* MnAg₄ in I4/m: r2SCAN shear modulus 35 GPa, Young's modulus 95 GPa
* spinel MgRh₂O₄: r2SCAN net magnetic moment 0.0 μB per atom
* CuAlSi₂P₄ in I4̄2m: HSE06+D3 volume 18 Å³ per atom
* Hf3Si in I-4: r2SCAN formation energy -0.5 eV per atom